Simulation summary

[r²SCAN+rVV10] high-pressure clinoenstatite (MgSiO3) in C2/c, silver substitutional on silicon (Ag_Si), 1 of 8 replaced (remark: doubtful: it includes the strain energy of another functional's geometry): energy of substitution = 11.89 eV
[v2-sregTM] La4RuZn2 in C2/m: density of electronic states g(E) within roughly 0.2 eV on either side of the Fermi level = 0.898 states/eV per atom
[rev-vdW-DF2] Sn2PtSe6 in P-31m: bulk modulus B_0 = 32 GPa
[PBEsol+DMFT] Fe2GeO5 in Cmcm, (001)-oriented surface, d_slab = 4.7 Å: max. long-lived d moment (PM state) = 4.623 Bohr magnetons, maximum equal-time d-shell moment = 4.659 Bohr magnetons
[vdW-DF-C09] V3Ru5 in Pbam, (100)-oriented surface, d_slab = 10.4 Å: work function Φ = 3.99 eV
[r²SCAN] HgZn2Te3 in Pm: a-axis length = 7.682 Å, unit-cell edge length b = 4.421 Å, unit-cell parameter c = 10.86 Å
[rev-vdW-DF2] Ag2CuAl4 in Imm2, neutral silver vacancy (V_Ag) (next to 2 Ag, 9 Al and 1 Cu), 35 atoms per supercell, pure elements as reference (remark: doubtful: it includes the strain energy of another functional's geometry): formation enthalpy = 0.34 eV
[HSE06] Hf2Zr3S7Se3, vanadium substitutional on hafnium (next to 2 S and 4 Se) in a sheet, 1 of 4 replaced: energy of substitution = 2.37 eV
[vdW-DF2] NbVS5 in P2_1/m, 2D form, layer number N = 1 (remark: doubtful: it includes the strain energy of another functional's geometry): ΔE_f = -0.86 eV/atom
[r²SCAN] Rb2AgCuBr4Cl2 in I4/mmm, O substituting for Cl, 1 in 8 (remark: doubtful): net spin magnetic moment per cell = 0.379 Bohr magnetons, largest single-site spin moment (m_max) = 0.447 Bohr magnetons
[PET-MAD-S 1.6 (machine-learned potential)] Sc3Sb2Te in C2/m: ΔE_f = -1.23 eV/atom
[AM05] Ba2Al3GaSe8 in Pm: electron effective mass m* = 0.59 m0